Calculated properties

- SnS$_{2}$(0001) on top of Cs$_{2}$ZrCl$_{6}$(111): r2SCAN+rVV10 with HSE06 band edges barrier height for holes going from SnS$_{2}$ to Cs$_{2}$ZrCl$_{6}$ 0.498 eV, barrier height for electrons going from Cs$_{2}$ZrCl$_{6}$ to SnS$_{2}$ -2.14 eV
- CaZn$_{2}$P$_{2}$(0001) on top of La$_{2}$Si$_{2}$O$_{7}$(001): r2SCAN+rVV10 with HSE06 band edges barrier height for holes going from CaZn$_{2}$P$_{2}$ to La$_{2}$Si$_{2}$O$_{7}$ 3.70 eV, barrier height for electrons going from La$_{2}$Si$_{2}$O$_{7}$ to CaZn$_{2}$P$_{2}$ -1.75 eV
- CuCrO$_{2}$(1-102) on top of LaP(100): r2SCAN+rVV10 with HSE06 band edges barrier height for holes going from CuCrO$_{2}$ to LaP -1.28 eV, barrier height for electrons going from LaP to CuCrO$_{2}$ 1.91 eV
- TiAl(101) bonded to baddeleyite-type ZrO$_{2}$(001): r2SCAN+rVV10 (remark: this method failed a lab check: a work of adhesion's change between two substrates) W$_{sep}$ 2.05 J m⁻², work of adhesion (capped at twice the metal surface energy) 2.05 J m⁻², wetting angle 89.9 deg
- I4/mmm Th2N2Te(102) on Pnma CsPbBr3(010): r2SCAN+rVV10 with HSE06 band edges barrier height for holes going from Th$_{2}$N$_{2}$Te to CsPbBr$_{3}$ 0.376 eV, barrier height for electrons going from CsPbBr$_{3}$ to Th$_{2}$N$_{2}$Te 0.755 eV
- BaSnO$_{3}$(100) with a KMgF$_{3}$(100) overlayer, fit 4: r2SCAN+rVV10 W$_{sep}$ 0.970 J m⁻², closest atomic contact across the interface 2.05 Å, interface dipole potential -0.0522 eV
- rhombohedral CuAlO$_{2}$(01-12) on top of Ba$_{2}$ZrO$_{4}$(001): r2SCAN+rVV10 with HSE06 band edges barrier height for holes going from CuAlO$_{2}$ to Ba$_{2}$ZrO$_{4}$ 1.45 eV, barrier height for electrons going from Ba$_{2}$ZrO$_{4}$ to CuAlO$_{2}$ 0.335 eV
- PbI2 on WS2: r2SCAN+rVV10 with HSE06 band edges (remark: this method failed a lab check: barrier for holes) barrier height for holes going from WS$_{2}$ to PbI$_{2}$ 0.941 eV
- β-Ga$_{2}$O$_{3}$/β-AlIn$_{x}$Ga$_{1-x}$O$_{3}$ (x = 0.25) heterojunction grown on β-Ga$_{2}$O$_{3}$(−201): a dielectric-dependent hybrid + spin-orbit coupling barrier height for electrons going from β-Ga$_{2}$O$_{3}$ to β-AlIn$_{0.25}$Ga$_{0.75}$O$_{3}$ 0.657 eV, calculated band gap E$_{g}$ of β-Ga$_{2}$O$_{3}$ 5.05 eV, calculated band gap E$_{g}$ of β-AlIn$_{0.25}$Ga$_{0.75}$O$_{3}$ 5.75 eV
- Ti$_{2}$AlN(0001) with a ZrSi$_{2}$(010) overlayer: r2SCAN+rVV10 W$_{sep}$ 5.44 J m⁻², closest atomic contact across the interface 2.58 Å, ΔΦ (ZrSi$_{2}$ relative to Ti$_{2}$AlN) 0.512 eV
- C$_{49}$-TiSi$_{2}$ on a SiGe(110) substrate: r2SCAN with HSE06 band edges electron Schottky barrier 0.583 eV, hole Schottky barrier 0.452 eV
- hexagonal GaN(11-20) with a CaGeN$_{2}$(001) overlayer: r2SCAN+rVV10 W$_{sep}$ 3.30 J m⁻², closest atomic contact across the interface 1.88 Å, interface dipole potential -2.35 eV
- orthorhombic MnFe$_{2}$Sn$_{3}$ [Cmmm]: DFT-r2SCAN volumetric mass density 7.74 g/cm³, E$_{compound}$ − E$_{competing}$ phases 40 meV/atom, atomisation energy per atom 3.70 eV per atom, total DOS at the Fermi energy 0.62 per eV per atom
- I4/mmm XeF2(101) on Fd-3m Ge(100): r2SCAN+rVV10 closest atomic contact across the interface 1.78 Å, interface dipole potential 0.364 eV
- KTa0.5Nb0.5O3/KTaO3 on SrTiO3(001): a dielectric-dependent hybrid + spin-orbit coupling (remark: this method failed a lab check: barrier for electrons) barrier height for electrons going from KTa$_{0.5}$Nb$_{0.5}$O$_{3}$ to KTaO$_{3}$ 0.378 eV
- vertical MoSTe/PdS$_{2}$ heterostructure of monolayers: r2SCAN+rVV10 with HSE06 band edges (remark: this method failed a lab check: barrier for holes) barrier height for holes going from PdS$_{2}$ to MoSTe -1.40 eV
- InSbS$_{3}$(001) with an Au(111) overlayer: r2SCAN+rVV10 closest atomic contact across the interface 2.50 Å, interface dipole potential 0.428 eV
- SrHfO$_{3}$(001) on top of AgI(110): r2SCAN+rVV10 with HSE06 band edges barrier height for holes going from SrHfO$_{3}$ to AgI -1.69 eV, barrier height for electrons going from AgI to SrHfO$_{3}$ 1.78 eV
- CaGa$_{2}$As$_{2}$(10-14) with a Cu(100) overlayer: r2SCAN+rVV10 closest atomic contact across the interface 2.35 Å, interface dipole potential 1.02 eV
- ZnO(10-10) with a Ni$_{2}$B(101) overlayer: r2SCAN+rVV10 closest atomic contact across the interface 1.36 Å, interface dipole potential 0.238 eV
- Pd$_{5}$B$_{2}$(100) with a LaPb$_{3}$(110) overlayer: r2SCAN+rVV10 W$_{sep}$ 2.79 J m⁻², closest atomic contact across the interface 2.71 Å, ΔΦ (LaPb$_{3}$ relative to Pd$_{5}$B$_{2}$) -1.19 eV
- tetragonal La$_{2}$Ni$_{4}$ZnGe$_{3}$ [P-4m2]: DFT-r2SCAN bulk modulus K 118 GPa
- GeAsSe(001) with a CoSi(100) overlayer: r2SCAN+rVV10 closest atomic contact across the interface 2.27 Å, interface dipole potential -0.181 eV
- SrZnF$_{4}$(112) with an YB$_{4}$(100) overlayer: r2SCAN+rVV10 closest atomic contact across the interface 1.55 Å, interface dipole potential 0.416 eV